Calculated properties

compound  symmetry  case  functional  result
trigonal Cu₃AgTa₂  P3m1  -  PBEsol  DOS within ~0.4 eV of EF 0.564 states/eV per atom
1T-HfSe₂  P3̄m1  2D sheet, 3-layer stack  PBE0@PBE  E_vac − E_CBM 4.4 eV
trigonal PtCs₂C₂  P3̄m1  (112̄0) slab, film 11.5 angstroms in thickness  LDA  calculated min. direct gap 1.035 eV
cubic Sr₃AsBr₃  Pm3̄m  -  LAK  volume per atom 36 Å^3/atom